Computed values

VTaO₄ (P2/c) was studied in HISS, where its calculated HOMO-LUMO gap equals 3.944 eV and its maximum local spin moment equals 1.673 μ_B.
Within DFT-PBEsol, a neutral Cu interstitial in SrNi2TeO6 (R3) (40-atom cell) is found to have a calculated HOMO-LUMO gap of 0.000 eV.
Within revM06, a Si_Al center (site 3 of 5) in InAl₅As₂Sb₄ (P3m1) (1-in-20 replacement) (remark: doubtful: a missing or small moment may come from starting with too little spin, or none) is found to have a calculated HOMO-LUMO gap of 0.000 eV, a total magnetic moment per cell of 0.000 μ_B and a maximum local spin moment of 0.000 μ_B.
A Cl_S center (site 1 of 4) in CsCr₅S₈ (C2/m) (x_Cl = 12.5%) was studied in BEEF-vdW (remark: not the ground state), where its calculated HOMO-LUMO gap equals 0.000 eV.
Within mBEEF, a Pb_In center (next to 4 As) in In₃Ga₃As₅Sb (Pmm2) (1-in-6 replacement) is found to have a calculated HOMO-LUMO gap of 0.000 eV.
Within DD-PBE0, a Pt_Si center (site 1 of 2) in silicon dioxide (P2₁2₁2₁) (x_Pt = 6.25%) is found to have a calculated HOMO-LUMO gap of 4.734 eV, a total magnetic moment per cell of 2 μ_B and a maximum local spin moment of 0.930 μ_B.
Co substituting for Ni in rhombohedral La2MnNiO6 (R-3) (1 in 4) was studied in DFT (LDA), where its calculated HOMO-LUMO gap equals 0.000 eV.
A neutral Nᵢ center in Ga₃AlN₃P (Pm) (periodic cell with 32 atoms) was studied in hybrid DFT (HSE06), where its calculated HOMO-LUMO gap equals 0.452 eV, its total magnetic moment per cell equals 1 μ_B and its maximum local spin moment equals 0.169 μ_B.
Within DFT (r2SCAN), a Rh_Re center in ReSTe (F4̄3m) (1-in-16 replacement) is found to have a calculated HOMO-LUMO gap of 0.167 eV.
Within HSEsol, a Re_V center in α-vanadia (1-in-8 replacement) is found to have a calculated HOMO-LUMO gap of 1.344 eV, a total magnetic moment per cell of 2 μ_B and a maximum local spin moment of 0.734 μ_B.
Within DFT (LDA), a Sn_Al center (site 1 of 3) in In₃Ga₂Al₃As₈ (Cm) (1-in-9 replacement) is found to have a calculated HOMO-LUMO gap of 0.000 eV.
Within DFT-PBEsol, Tl₂BiAsTe₄ (P2/m) is found to have a calculated HOMO-LUMO gap of 0.000 eV.
A Ti_Bi center (site 2 of 3) in Bi₃InSe₆ (Cm) (1-in-9 replacement) was studied in r2SCAN0, where its calculated HOMO-LUMO gap equals 1.799 eV, its total magnetic moment per cell equals 1 μ_B and its maximum local spin moment equals 0.944 μ_B.
A H_O center in tetragonal lanthanum vanadate (x_H = 3.12%) was studied in vdW-DF-C09, where its calculated HOMO-LUMO gap equals 0.111 eV.
Zn substituting for Ag in Cs4Au3Ag (Pmm2) (1 in 4) was studied in DFT (r2SCAN), where its calculated HOMO-LUMO gap equals 0.000 eV.
HgZnTe2 (Pmn21) was studied in rev-vdW-DF2, where its calculated HOMO-LUMO gap equals 0.033 eV.
F substituting for O (4-fold site) in Na4MoN2O2 (P-1) (1 in 8) was studied in EV93, where its calculated HOMO-LUMO gap equals 1.026 eV.
A neutral Vac_Ta center in MgTa₂N₄ (Cmcm) (periodic cell with 42 atoms) was studied in DFT (r2SCAN) (remark: doubtful: the moment doesn't fit the electron count, so bands are partly filled on this k-mesh), where its calculated HOMO-LUMO gap equals 0.000 eV.
Within hybrid DFT (HSE06), a Cd_In center in Y₂ScInN₄ (Pmm2) (1-in-4 replacement) is found to have a calculated HOMO-LUMO gap of 0.000 eV.
Within hybrid DFT (HSE06), a neutral Vac_Sn center (site 1 of 3) in Sn₃Si₁₃ (Cm) (periodic cell with 32 atoms) is found to have a calculated HOMO-LUMO gap of 0.000 eV.
Within DFT-PBEsol, potassium on the titanium site in titanium dioxide-II (sublattice concentration 1/8) is found to have a calculated HOMO-LUMO gap of 0.141 eV.
Within BLYP, Ba₃HfFe₂O₉ (P3̄m1) (remark: doubtful: the moment doesn't fit the electron count, so bands are partly filled on this k-mesh) is found to have a calculated HOMO-LUMO gap of 0.000 eV.
Within hybrid DFT (HSE06), In₃Ga₃N₂As₄ (Cm) is found to have a calculated HOMO-LUMO gap of 0.030 eV.
HfTi₂Zn₃ (P4/mmm) was studied in GAM, where its calculated HOMO-LUMO gap equals 0.000 eV.
Within HISS, Sc substituting for Cd in CdP2 (Pna21) (1 in 16) is found to have a calculated HOMO-LUMO gap of 1.162 eV, a total magnetic moment per cell of 1 μ_B and a maximum local spin moment of 0.524 μ_B.
Within hybrid DFT (HSE06), Li substituting for Ge in chalcopyrite CdGeAs2 (I-42d) (25% Li) is found to have a calculated HOMO-LUMO gap of 0.000 eV.
An As_Se center in a sheet of Sn₃S₄Se₂ (x_As = 25%) was studied in hybrid DFT (HSE06), where its calculated HOMO-LUMO gap equals 0.000 eV.
Within HISS, a neutral O vacancy (site 1 of 3) in V3O7 (Pmmn) (40-atom cell) is found to have a calculated HOMO-LUMO gap of 1.213 eV, a total magnetic moment per cell of 6 μ_B and a maximum local spin moment of 1.439 μ_B.
A neutral Vac_Sb center (site 4 of 5) in Al₇As₂Sb₅ (P1) (periodic cell with 42 atoms) was studied in r2SCAN+D3(BJ)-ATM (remark: doubtful: the moment doesn't fit the electron count, so bands are partly filled on this k-mesh), where its calculated HOMO-LUMO gap equals 0.000 eV.
Within mBJ, a neutral Co_Si center (site 2 of 3) in Co₂WSi₃ (P4̄m2) (periodic cell with 24 atoms) (remark: doubtful: the moment doesn't fit the electron count, so bands are partly filled on this k-mesh) is found to have a calculated HOMO-LUMO gap of 0.000 eV.
An Er_Bi center (site 2 of 2) in GeBi₄Te₇ (P3̄m1) (1-in-12 replacement) was studied in hybrid DFT (HSE06), where its calculated HOMO-LUMO gap equals 1.030 eV, its total magnetic moment per cell equals 3 μ_B and its maximum local spin moment equals 2.967 μ_B.
Within r2SCAN+D3(BJ)-ATM, Ga₆As₅Sb (P3m1) is found to have a calculated HOMO-LUMO gap of 0.088 eV.